DFT results

Crystal; Symmetry; Case; Theory; Remark; Result; lab value
Ti2S3Te; P3m1, No. 156; -; vdW-DF-cx; -; calculated band gap 0.0 eV; -
L12 NiAu3; -; ε_[110] = +3%, uniaxial; EAM (force field); -; volume 16 Å³/atom; -
CaSnZr2S6; P4/mmm, No. 123; -; DFT-PBE; -; "density 3.580 g/cm³; mean distance to the nearest neighbour 2.695 Å; lattice constant a 4.982 Å; lattice constant c 9.969 Å; mean distance from the S site to its 2 nearest neighbours 2.492 Å"; -
NbWMo2S8; Pmm2, No. 25; ε_[100] = +2.4%, uniaxial; r2SCAN+rVV10; -; density of states within about 0.4 eV of the Fermi level 0.273 states/eV per atom; -
R-niobia; C2/m, No. 12; -1% isotropic strain within the (001) plane; HSE06@PBE; doubtful: the result may owe much to the strain of another method's geometry; calculated band gap 4.5 eV; unstrained Nb2O5 (amorphous): band gap = 3.4 eV
Sc3RuIr2P3; Amm2, No. 38; (010)-plane biaxial strain: +2%, cell clamped out of plane; DFT-PBEsol; -; "density of states within about 0.2 eV of the Fermi level 0.523 states/eV per atom; energy relative to the unstrained cell 15.80 meV/atom; mean in-plane stress, positive in tension 8.426 GPa"; -
V2TaNbO8; Pm, No. 6; ferromagnetic (010) sheets with alternating magnetization; DFT (LDA); -; calculated band gap 0.0 eV; -
WNbS2Te2; P-6m2, No. 187; -; PBE+D3(BJ); -; volume 21 Å³/atom; -
LiGd2Ge2Si; Pnnm, No. 58; -; PBE+U; -; "lattice constant a 10.63 Å; lattice constant b 11.19 Å; lattice constant c 4.244 Å"; -
MoSnS4; -; atomically thin sheet, with the lattice vectors of VSnS4; DFT-r2SCAN; -; density of states within about 0.2 eV of the Fermi level 0.379 states/eV per atom; -
TiCoSi; P-62m; -2% uniaxial strain along [1-100]; DFT-PBE; -; "lattice constant a 5.940 Å; lattice constant c 3.740 Å; density 5.812 g/cm³; mean distance to the nearest neighbour 2.396 Å; shortest distance from Ti to its first shell of neighbours 2.561 Å; longest distance from Ti to its first shell of neighbours 3.091 Å"; -
Ba2YNbO6; Fm-3m; -; DFT-PBE; -; lowest optical phonon at the zone centre (negative if imaginary) -75.32 cm⁻¹; -
Na2SnTeO6; R-3; -; PET-OMat-S+D3(BJ) (machine-learned potential); -; "shear modulus (Hill average) 70.57 GPa; Young's modulus (Hill average) 181.2 GPa; elastic constant C11 260.6 GPa; elastic constant C12 92.62 GPa; elastic constant C13 82.17 GPa; elastic constant C33 225.4 GPa"; -
CsSr2V3O10; P4/mmm, No. 123; -; DFT-r2SCAN; -; net magnetic moment 0.0 μB/atom; -
Cu2WS4 (copper tungsten sulfide); -; atomically thin sheet, +2% equibiaxial in-plane strain; rev-vdW-DF2; -; ionization energy 5.8 eV; -
InAlB2N4; P3m1, No. 156; -; DFT (LDA); -; density of states within about 0.2 eV of the Fermi level 0.319 states/eV per atom; -
ScIn2AlO6; P-6m2, No. 187; -; DFT-PBEsol; -; formation energy -2.4 eV/atom; -
AlBSb2; R3m, No. 160; +1.5% isotropic strain within the (0001) plane; DFT-PBEsol; -; "density of states within about 0.2 eV of the Fermi level 0.047 states/eV per atom; energy relative to the unstrained cell 4.156 meV/atom; mean in-plane stress, positive in tension 1.910 GPa"; -
fluorite-type cobalt disilicide; Fm-3m, No. 225; -; DFT-r2SCAN; -; "density of states within about 0.2 eV of the Fermi level 0.330 states/eV per atom; mean Fermi velocity 7.832 10⁵ m/s"; -
Sn9Pb3O16; C222, No. 21; -; DFT-PBEsol; doubtful: the gap is so narrow that the bands may be inverted; mean electron effective mass 0.25 m_e; -
AlB2 (aluminum diboride); P6/mmm, No. 191; -1.5% isotropic strain within the (0001) plane; DFT-r2SCAN; -; volume 8 Å³/atom; -
Pt3CdSe4; -; sheet; HSEsol; doubtful; electron affinity 5.1 eV; -
InCu7O4; C2/m, No. 12; +3.6% isotropic strain within the (001) plane; optB88-vdW; -; mean electron effective mass 0.23 m_e; -
Al2PAs; P-4m2, No. 115; -; GW (G₀W₀@PBE); -; calculated smallest direct gap 2.115 eV; -